| Formula | Symmetry | Method | Maximum longitudinal piezoelectric modulus e [C m⁻²] | Largest longitudinal piezoelectric charge coefficient [pC/N] | Highest shear-mode piezoelectric charge coefficient [pC/N] | abs(d_h) [pC/N] | Largest longitudinal open-circuit electric field per unit uniaxial stress [mV m/N] | max. coupling kt² [%] |
|---|---|---|---|---|---|---|---|---|
| ZnAl2TeSe3 | P1 | r2SCAN+rVV10 and r2SCAN | 0.16 | 2.0 | 3.2 | 0.6 | 25.9 | 0.3 |
| Mg2ZnTe3 | No. 9 | r2SCAN+rVV10 and r2SCAN | 0.11 | 2.4 | 4.3 | 0.1 | 32.8 | 0.2 |
| Ba2Ca2BiSbSe | No. 107 | r2SCAN+rVV10 and r2SCAN | 0.09 | 1.3 | 2.7 | 0.5 | 7.6 | 0.1 |
| K2NiF4-type SrLaCoO4 | No. 107 | r2SCAN+U | 1.07 | 5.0 | 5.8 | 0.9 | 34.9 | 2.8 |
| Mg3BiSb | No. 156 | r2SCAN+rVV10 and r2SCAN | 0.14 | 5.3 | 10.2 | 0.9 | 22.5 | 0.1 |
| ZrTi2Pt4Sb4 | No. 121 | DFT (r2SCAN) | 0.23 | 1.9 | 3.7 | 0.0 | 10.3 | 0.1 |
| KSbP2Se6 | No. 4 | r2SCAN+rVV10 and r2SCAN | 0.38 | 19.9 | 20.5 | 16.4 | 198 | 6.5 |
| CaAlSiN3 | No. 4 | DFT (r2SCAN) | 0.58 | 2.8 | 6.8 | 0.6 | 29.8 | 1.1 |